At the ωB97X-D3(BJ) level, the abstraction reaction NbI5 + H → NbI4 + HI in the gas phase shows a Hirshfeld charge of Nb in the first product of 0.40 e, a length of the new hydrogen–iodine bond in the second reaction product of 1.61 angstrom and a Mayer bond order of the new H-I bond in the second product of 0.99.